DFT results

PtCuAl2 (Fm-3m) was studied in r²SCAN, where its absorption of a small sphere in water (400 to 700 nm) equals 17 μm²/μm³ and its absorption of a small sphere in water (700 to 1350 nm) equals 8.2 μm²/μm³.